With PBEsol ΔSCF on r2SCAN+rVV10 geometries, we obtain for a surface F atom (bonded to Hf; 0.5 Å below the adsorbate-free surface's top heavy atom) beside intact adsorbed BuSH on HfO₂(1̄11) (monoclinic, fluorinated, F coverage 18.3 nm⁻²) (0.76 nm⁻² coverage) (remark: its lab check passed, but had no case like this; the surface is metastable, as it has a lower form; a bond of the surface opens) a F 1s binding energy (referenced to the vacuum level of the adsorbate-free surface, calibrated to one measured line) of 691.07 eV.